Calculated properties

Compound; Space group; Method; Remark; Result
MoZrSnSe6; R3; GGA-PBEsol; doubtful: it includes the strain energy of another functional's geometry; enthalpy of formation -0.59 eV atom⁻¹
Ag2Ga2S3Se; R3m, rhombohedral; r2SCAN+D3(BJ); -; "mass per unit volume 4.675 g/cc; ⟨dNN⟩ 2.376 angstrom; lattice parameter a 3.854 angstrom; c lattice constant 43.94 angstrom; average Ag-site bond length (4 nearest neighbors) 2.455 angstrom"